Simulation summary

[DFT (PBEsol)] AgMoCaSrO₆ in #8 (remark: doubtful: the cell and its end members may not have kept one structure): ΔH_mix relative to Ca₂MoAgO₆ (C2/m) and Sr₂MoAgO₆ (C2/m) = 4.569 meV atom⁻¹